BaTaO$_3$ (Pm$\bar{3}$m, no. 221), (310) slab / r²SCAN / surface energy 1.2 J/m²
TaN(10$\bar{1}$0) [P$\bar{6}$2m] on orthorhombic Ag$_2$SeO$_4$(001) / r²SCAN+rVV10 (remark: this method failed a lab check: work of separation) / work of separation 4.42 J/m²
Ag(001) in contact with HfO$_2$(110) (polar orthorhombic hafnia structure) / r²SCAN+rVV10 with HSE06 band edges / electron barrier 2.81 eV
NbSn$_2$ (Fddd, no. 70) / GGA-PBEsol / energy of formation -0.2 eV per atom
Bi2Te3 on PtSeS / r²SCAN+rVV10 / binding energy 14.7 meV/Å² / spacing 3.39 Å / interface dipole -0.215 eV
AgNbO3/BiSc0.5Ga0.5O3 heterojunction, coherently strained to (001)-oriented BiSc0.5Ga0.5O3 / a dielectric-dependent hybrid with spin–orbit coupling (remark: this method failed a lab check: barrier for electrons) / electron barrier from the first layer into the second 1.02 eV
Cu$_2$CdGeTe$_4$ (I$\bar{4}$2m, no. 121) / r²SCAN+rVV10 / net moment 0.0 μB per atom
K2PtCl6 (110) with a TiAl3 (001) overlayer / r²SCAN+rVV10 (remark: this method failed a lab check: work of separation) / work of separation 1.47 J/m²
fcc Cu(100) on tetragonal Ga$_2$AsP(001) [zincblende (100)], fit 4 / r²SCAN+rVV10 / shortest distance across 2.32 Å / interface dipole 0.0521 eV
3C-Ag(110) on monoclinic MgWO$_4$(110), fit 3 / r²SCAN+rVV10 (remark: this method failed a lab check: work of separation) / work of separation 0.701 J/m²
P21/m ZrS3(001) on R-3c Al2O3(01-12) / r²SCAN+rVV10 with HSE06 band edges / valence offset (film less substrate) 1.24 eV / conduction offset (film less substrate) -4.99 eV
1L-WSTe/1L-MoTeSe / r²SCAN+rVV10 with HSE06 band edges / electron barrier from the lower sheet into the upper 1.12 eV
hexagonal NiAs(10$\bar{1}$0) on pyroxene-type BiGaO$_3$(001) / r²SCAN+rVV10 (remark: this method failed a lab check: work of separation) / work of separation 0.721 J/m²
P21/c ZrO2(111) on P31c Ge3N4(10-10) / r²SCAN+rVV10 / work of separation 1.55 J/m² / shortest distance across 1.75 Å / interface dipole -0.583 eV
monoclinic Al$_2$O$_3$(100) on orthorhombic PdSe$_2$(001) / r²SCAN+rVV10 / work of separation 0.452 J/m² / shortest distance across 2.85 Å / interface dipole 0.171 eV
CrSi2-type NbGe$_2$(0001) on α-Li$_2$O(111) / r²SCAN+rVV10 (remark: this method failed a lab check: work of separation) / work of separation 0.850 J/m²
In$_{0.1875}$Al$_{0.0625}$Ga$_{0.75}$As/Al$_{0.125}$Ga$_{0.875}$As$_{0.9375}$Sb$_{0.0625}$ heterojunction, coherently strained to (001)-oriented GaAs / HSE06 with spin–orbit coupling / electron barrier from the first layer into the second 0.187 eV / hole barrier from the first layer into the second 2.09e-05 eV / calculated first layer's gap 1.12 eV / calculated second layer's gap 1.31 eV
cubic ScB$_{12}$(100) on orthorhombic TiSi(110) / r²SCAN+rVV10 / work of separation 2.96 J/m² / shortest distance across 2.01 Å / contact potential 0.917 eV
P6222 NbGe2(0001) on R-3c Al2O3(0001) / r²SCAN+rVV10 (remark: this method failed a lab check: work of separation) / work of separation 1.39 J/m²
face-centered cubic Al(100) on a triclinic HfZrO$_4$(110) [baddeleyite (110)] substrate, fit 4 / r²SCAN+rVV10 with HSE06 band edges (remark: this method failed a lab check: a barrier's change between two metals on one substrate) / electron barrier 1.10 eV / hole barrier 4.27 eV
Ru$_3$Hf/a-HfO$_2$ stack / r²SCAN (remark: a learned potential made the glass) / work function of the parted electrode 4.02 eV / unrelaxed work of separation 2.82 J/m²
Ba$_3$Ga$_4$O$_9$ (P$\bar{1}$, no. 2), (101) slab / r²SCAN / surface energy 0.8 J/m²
Ni(111) in contact with Y$_2$SiO$_5$($\bar{1}$11) (X2 oxyorthosilicate structure) / r²SCAN+rVV10 with HSE06 band edges / electron barrier 3.28 eV
double-layer PbF$_4$ / r²SCAN+rVV10 / work of separation 0.425 J/m² / shear stiffness 35.3 GPa/nm / gap between the layers' outermost nuclei -0.095 Å
Pbcm CaNb2O4(010) on Pca21 HfO2(210) / r²SCAN+rVV10 / work of separation 2.06 J/m² / shortest distance across 2.17 Å / interface dipole -1.97 eV
a-Al$_{0.8}$Zr$_{0.2}$O$_{1.37}$N$_{0.15}$–4H-SiC interface / r²SCAN (remark: a learned potential made the glass) / insulator density 3.45 g/cm³ / insulator's optical permittivity 3.20
hexagonal Zr(10$\bar{1}$0) on monoclinic TaAs$_2$(20$\bar{1}$) / r²SCAN+rVV10 / work of separation 3.68 J/m² / shortest distance across 2.57 Å / contact potential -1.34 eV
tetragonal Bi$_2$O$_2$Se(112) on hexagonal WSe$_2$(0001) / r²SCAN+rVV10 / work of separation 0.375 J/m² / shortest distance across 3.36 Å / interface dipole 0.0168 eV
Ag(111) in contact with Nb$_2$O$_5$(110) (B-type pentoxide structure) / r²SCAN+rVV10 with HSE06 band edges / electron barrier 1.24 eV
fcc Cu(111) on a tetragonal ZnGeP$_2$(110) substrate / r²SCAN+rVV10 with HSE06 band edges (remark: this method failed a lab check: a barrier's change between two metals on one substrate) / electron barrier 1.02 eV / hole barrier 0.845 eV
Pnma Ru4Si3(001) on P21/c Sr2B2O5(001) / r²SCAN+rVV10 (remark: this method failed a lab check: work of separation) / work of separation 1.43 J/m²
MgS$_{0.625}$Se$_{0.125}$Te$_{0.25}$/InP heterojunction, coherently strained to (110)-oriented InP / HSE06 with spin–orbit coupling (remark: this method failed a lab check: barrier for electrons) / electron barrier from the first layer into the second -0.821 eV